Calculated properties

formula, system, method, remark, result
cubic diamond (C), "Cd_C center, q = +1, S = 3/2, without phonon–carrier scattering, n_def = 1×10²⁰ cm⁻³", HSE06 (partly with r2SCAN force constants) + T-matrix and Boltzmann transport, "the same calculation in r2SCAN missed its lab check on dopants that give free carriers; leaves out scattering by the defect's spin or reorientation; from a small supercell, whose images affect the defect strongly", mean inverse phonon lifetime at 4 THz from the defect mass difference alone 4.9 ns⁻¹; mean inverse phonon lifetime at 6 THz from the defect mass difference alone 72 ns⁻¹; mean inverse phonon lifetime at 8 THz from the defect mass difference alone 920 ns⁻¹; mean inverse phonon lifetime at 12 THz from the defect mass difference alone 120 ns⁻¹; mean inverse phonon lifetime at 16 THz from the defect mass difference alone 63 ns⁻¹; mean inverse phonon lifetime at 24 THz from the defect mass difference alone 75 ns⁻¹
"aniline adsorbed on hydroxylated hexagonal La2O3(0001), with 10.0 OH per nm²", "adsorbed without dissociation, 0.83/nm²", r2SCAN+rVV10, "one of several forms of this termination; the surface is metastable, as it has a lower form; a bond of the surface opens", "Q_Bader(adsorbate), net 0.00 e; adsorption-induced vacuum level shift 0.07 eV"
hydrogen-terminated 4H-SiC (000-1) with bilayer-height steps, "reaction SiH2Cl2(g) + H* → SiH2Cl* + HCl(g) (exchange with a surface group; the two bonds swap partners) at a surface Si atom at a step's edge, surface cell area 2.62 nm²", transition-state theory on rev-vdW-DF2//r2SCAN+rVV10, not checked against measurements; a higher saddle may lie on the way, "lg(r/s⁻¹) per free surface site, gas → TS, 1 Torr, 1100 °C -4.7; lg(r/s⁻¹) per free surface site, gas → TS, 1 Torr, 1350 °C -3.5; lg(r/s⁻¹) per free surface site, gas → TS, 1 Torr, 1600 °C -2.6"
am-InGaZnO4, "O vacancy (charge +1; the missing O was bonded to 2 In, 1 Ga and 1 Zn; nearest metals Zn at 2.2 Å, In at 2.2 Å, In at 2.4 Å, Ga at 2.8 Å and Zn at 3.2 Å)", LAK on r2SCAN geometries, not checked against measurements; a learned potential made the glass; it may ionize in a larger cell; this form is never the stable one in HSE06, "second-moment width √M2 of the full In, Ga and H ESR hyperfine envelope 331.6 mT; overall ESR hyperfine broadening from In, Ga and H nuclei (standard deviation σ, single dominant nucleus excluded) 34.9 mT; spin-density participation ratio normalised to a cell of about 170 atoms 0.054"
the gas-phase dissociative ionization e⁻ + PtH2 → PtH + H⁺ + 2 e⁻, -, PBE0-D3(BJ)//ωB97X-D3(BJ), "not checked against measurements; includes a large, rough spin-orbit shift", 0 K thermochemical threshold energy 16.56 eV
doubly H-occupied O vacancy in amorphous indium gallium oxide (In/Ga = 3/1), "8 sampled electron trap sites, EF at the CBM", r2SCAN, a learned potential made the glass; not checked against measurements, percentage of sites whose stable charge state is +2 100 %
otherwise adsorbate-free Si(001)-2×1 at +1.5% in-plane strain, "reaction H* + H* → H2(g) (recombinative desorption) at neighbouring atoms of two dimers in one row (Si-H and Si-H), surface cell area 2.44 nm²", rev-vdW-DF2//r2SCAN+rVV10, not checked against measurements; a bare dimer is flat rather than buckled in some state; on this stretched face a flat dimer may be lower, "reaction energy to the separated products 1.58 eV; ΔE_rxn (adsorbed products, before desorption) 1.89 eV; energy required to desorb the gaseous product -0.31 eV"
an adatom of W on free-standing monolayer 2H-WS2, -, HSE06, the same atoms are lower as another defect; not checked against measurements, "defect formation energy in the neutral charge state, with the W chemical potential set by bcc W 6.71 eV; E_f (q = 0, W-rich) 6.71 eV; E_f (q = 0, S-rich) 9.46 eV"